DFT results

Formula, Functional, Remark, Single-path hopping rate in the most favourable direction at 25 °C [s⁻¹], Single-path hopping rate in the most favourable direction at 100 °C [s⁻¹], Single-path hopping rate in the most favourable direction at 250 °C [s⁻¹], Single-path hopping rate in the most favourable direction at 400 °C [s⁻¹]
single Rh atom adsorbed on Mo(211), transition-state theory on r²SCAN+rVV10, this method missed its lab check on barriers; the program warned about an electronic state; the slab's magnetism may be an artefact, 23000, 920000, 6e+07, 6.1e+08
one adsorbed Ni atom on a (111)-oriented Ag substrate compressed by 1.5% along both in-plane directions, transition-state theory on r²SCAN+rVV10, "not checked against measurements; only a scale, as the barrier is under 3 kT", 1.5e+11, 2.6e+11, 4.6e+11, 6.5e+11
isolated titanium adatom on the (110) surface of copper subjected to 1.5% tensile biaxial strain, transition-state theory on r²SCAN+rVV10, "not checked against measurements; the adatom is metastable, as it's lower once it enters or rearranges the surface", 6.4e+08, 3.4e+09, 2.3e+10, 6.5e+10